Computed values

At the rev-vdW-DF2 level, a 5-layer stack of BN in Ab Bc Ab Ca Ab stacking (sites lettered from the bottom, anions in capitals) (remark: not checked against measurements) shows a ⟨φ⟩_2 − ⟨φ⟩_1 (layer averages of the electrostatic potential at the atoms, numbered from the lowest layer) of 157.1 mV, a ⟨φ⟩_3 − ⟨φ⟩_2 (layer averages of the electrostatic potential at the atoms, numbered from the lowest layer) of -134.1 mV, a ⟨φ⟩_4 − ⟨φ⟩_3 (layer averages of the electrostatic potential at the atoms, numbered from the lowest layer) of -137.8 mV and a ⟨φ⟩_5 − ⟨φ⟩_4 (layer averages of the electrostatic potential at the atoms, numbered from the lowest layer) of 103.0 mV.
According to LDA, a 5-layer stack of WS2 in AbA CaC AbA BcB CbC stacking (atomic planes listed from the bottom, A/B/C for anions and a/b/c for cations) (remark: not checked against measurements) has a ⟨φ⟩_2 − ⟨φ⟩_1 (layer averages of the electrostatic potential at the atoms, numbered from the lowest layer) of 90.5 mV, a ⟨φ⟩_3 − ⟨φ⟩_2 (layer averages of the electrostatic potential at the atoms, numbered from the lowest layer) of -78.2 mV, a ⟨φ⟩_4 − ⟨φ⟩_3 (layer averages of the electrostatic potential at the atoms, numbered from the lowest layer) of -79.0 mV and a ⟨φ⟩_5 − ⟨φ⟩_4 (layer averages of the electrostatic potential at the atoms, numbered from the lowest layer) of -13.0 mV.
At the rev-vdW-DF2 with spin-orbit coupling level, a 5-layer stack of WSe2 in AbA CaC BcB CbC BaB stacking (sites lettered from the bottom, anions in capitals) (remark: not checked against measurements) shows a ⟨φ⟩_2 − ⟨φ⟩_1 (layer averages of the electrostatic potential at the atoms, numbered from the lowest layer) of 61.2 mV, a ⟨φ⟩_3 − ⟨φ⟩_2 (layer averages of the electrostatic potential at the atoms, numbered from the lowest layer) of 51.8 mV, a ⟨φ⟩_4 − ⟨φ⟩_3 (layer averages of the electrostatic potential at the atoms, numbered from the lowest layer) of -0.1 mV and a ⟨φ⟩_5 − ⟨φ⟩_4 (layer averages of the electrostatic potential at the atoms, numbered from the lowest layer) of -60.1 mV.
At the rev-vdW-DF2 with spin-orbit coupling level, 3-layer MoS2 with AbA CaC AbA stacking (atomic planes listed from the bottom, A/B/C for anions and a/b/c for cations) (remark: not checked against measurements) shows a ⟨φ⟩_2 − ⟨φ⟩_1 (layer averages of the electrostatic potential at the atoms, numbered from the lowest layer) of 70.1 mV and a ⟨φ⟩_3 − ⟨φ⟩_2 (layer averages of the electrostatic potential at the atoms, numbered from the lowest layer) of -70.1 mV.